HSE06 hybrid DFT predicts that Ga on Zr's site next to La on Zr's site in monoclinic ZrO2 (space group P21/c) has a binding energy (positive if they attract) (Ga_Zr(-1) + La_Zr(-1) → Ga_Zr–La_Zr(-2)) of 0.29 eV.
r2SCAN with HSE06 band edges predicts that N on O's site in NbO(AsO4) (space group P4/n) (site 8g at 0.05 0.7 0.77) (remark: further charges may be stable) has a unpaired electrons (charge +3) of 0.00, a unpaired electrons (charge 0) of 1 and a unpaired electrons (charge -1) of 0.00.
r2SCAN with HSE06 band edges predicts that La on Sr's site in Sr3B6O11F2 (space group P21) (site 2a at 0.45 0.16 0.95, in the growth that favours it most) has a formation energy with Fermi level in mid gap of -0.23 eV.
HSE06 hybrid DFT predicts that diantimony trisulfide (Sb₂S₃) (space group P2₁/m) has a computed layer band gap of 1.59 eV.
r2SCAN with HSE06 band edges predicts that Zn on Sc's site in Sc2Se3 (space group Fddd) (site 16g at 0.12 0.12 0.04, in the growth that favours it most) has a formation energy with Fermi level at valence band top (charge +1) of 1.69 eV, a formation energy with Fermi level at valence band top (charge 0) of 1.55 eV and a formation energy with Fermi level at valence band top (charge -1) of 1.57 eV.
r2SCAN with HSE06 band edges gives a germanium antisite on the aluminum site (Ge(Al)) in Al1 Ge1 S3 Tl1 (space group P2₁/m) (remark: further charges may be stable) a zero phonon line (electron capture at charge +1) of 0.90 eV, a relaxation energy (electron capture at charge +1) of 0.40 eV, a mean phonon energy (electron capture at charge +1) of 31 meV, a lower bound on the Huang Rhys factor (electron capture at charge +1) of 13.0, a classical barrier to nonradiative capture (electron capture at charge +1) of 0.16 eV and an emission peak if radiative (electron capture at charge +1) of 0.50 eV.
HSE06 hybrid DFT predicts that the (110) surface of As2 Dy1 K3 S8 (space group C2/c) (K termination above As, from the bulk band edges) (remark: 4f levels left out) has an electron affinity of 3.39 eV.
r2SCAN meta-GGA gives the (011) surface of La₄Ga₂O₉ cuspidine (2 O (out of 3 O) termination above O, O, 2 Ga, 2 La, O (out of 3 O) and O, from the bulk band edges) an electron affinity of 2.14 eV.
r2SCAN+rVV10 with HSE06 band edges gives substitutional fluorine on the selenium site (F(Se)) in Cd1 Se2 Zn1 (space group P-4m2) a transition level above valence band (+1/-1) of 1.39 eV and a transition level below conduction band (+1/-1) of 0.46 eV.
r2SCAN meta-GGA predicts that the (100) surface of Heusler Fe₂VSi (half a layer of Fe termination above VSi) has a moment within spheres of topmost atoms (Fe) of 2.69 μB.
r2SCAN with HSE06 band edges predicts that an aluminum antisite on the yttrium site (Al(Y)) in YAB (yttrium aluminium borate) (space group R32) (under the most favorable growth conditions for the defect) has a formation energy with Fermi level in mid gap of 1.99 eV.
HSE06 hybrid DFT gives the aluminum–vacancy complex (Al(Zn)–V(Se)) in zinc monoselenide (ZnSe) a metastable transition level above valence band (+3/+2) of 0.84 eV, a metastable transition level below conduction band (+3/+2) of 1.58 eV, a metastable transition level above valence band (+2/+1) of 0.66 eV and a metastable transition level below conduction band (+2/+1) of 1.75 eV.
RPA+ on HSE06's orbitals gives Feᵢ diffusion in zinc-blende boron nitride (q=+2) (remark: At the highest saddle the closed shell isn't the lowest electronic state; this method missed its lab check) a migration barrier (in all three dimensions) of 3.54 eV.
r2SCAN with HSE06 band edges gives an aluminum self-interstitial (Alᵢ) in alumotantite (aluminum orthotantalate) (under the most favorable growth conditions for the defect) (remark: further charges may be stable) a formation energy with Fermi level in mid gap of -2.29 eV.
r2SCAN+U predicts that wolframite-type nickel(II) molybdate (space group P2/c) has an energy above hull of 0.0 meV/atom and a density of 5.69 g/cm³.
r2SCAN meta-GGA predicts that the (001) surface of As2 Co2 La1 (space group I4/mmm) (half a layer of La termination above As) has a surface energy of 1.00 J/m².
r2SCAN meta-GGA gives the (010) surface of Cu2 Sc2 Zn3 (space group C2/m) (Cu2 Sc2 Zn3 termination above Cu2 Sc2 Zn3) a surface energy of 1.60 J/m².
r2SCAN meta-GGA predicts that a neutral germanium monovacancy (V(Ge)) in Ge4 Lu6 O17 (space group P2/c) (Wyckoff position 4g (0.12, 0.36, 0.9), Ge-rich limit) has a formation energy of 9.73 eV.
r2SCAN meta-GGA predicts that the (0001) surface of O1 P1 Y1 Zn1 (space group R-3m) (Zn termination above P, from the bulk band edges) has an ionization energy of 4.40 eV.
r2SCAN meta-GGA gives the (001) surface of D023 zirconium trialuminide (2 Al termination above Al) a work function of 4.20 eV. Experiment gives ZrAl3 (phase not stated) a work function of 3.31 eV (1400 K, approximate).
HSE06 hybrid DFT predicts that the silicon–lithium complex (Si(Hf)–Liᵢ) in monoclinic hafnium(IV) oxide (space group P2₁/c) has a metastable transition level above valence band (+1/0) of 4.70 eV, a metastable transition level below conduction band (+1/0) of 0.98 eV, a metastable transition level above valence band (0/-1) of 4.42 eV and a metastable transition level below conduction band (0/-1) of 1.27 eV.
r2SCAN+rVV10 gives palladium ditelluride (PdTe₂) (space group Cmc2₁) a states at Fermi level with spin-orbit coupling of 0.49 per eV per atom.
HSE06 hybrid DFT gives the (001) surface of C16H6O8Zn2 (space group C2/c) (ending in 2 H over Zn, from the bulk band edges) an ionization energy of 7.27 eV.
HSE06 hybrid DFT gives the (10-11) surface of MgZnMnF6 (space group P-31c) (ending in F over Zn and F, from the bulk band edges) an electron affinity of 2.36 eV.